First-principles data

compound & symmetry & method & remark & result \\
\hline
intermetallic MgAu$_{2}$Sn & P4/mmm & HISS & without LO-TO splitting & top zone-centre optical mode 217 cm⁻¹ \\
AcZn$_{2}$PAs$_{3}$N & Cm & PBEsol & doubtful: the gap is so narrow that the bands may be inverted & harmonic mean of the directional hole effective masses 0.440 m_0 \\